Crystal	Symmetry	Theory	Remark	Total magnetic moment per atom [μB per atom]
ErCuSb2	P4/nmm	DFT (r2SCAN)	4f moments left out	0.00